Calculated properties

monoclinic CsI₄ (001) (space group P2₁/c, No. 14), 10.2-Å-thick slab | PBEsol | electron affinity 3.73 eV
orthorhombic S₄SnZr (space group Pmc2₁, No. 26), 2D form, 1-layer | LDA | electron affinity 6.52 eV